Simulation summary

Calculations on a (110)-oriented Pd2AgGa surface (P4/mmm, tetragonal) (4.1 Å thick) with HSE12s (remark: doubtful) yield a density of states within about 0.2 eV of the Fermi energy of 0.443 states/eV per atom.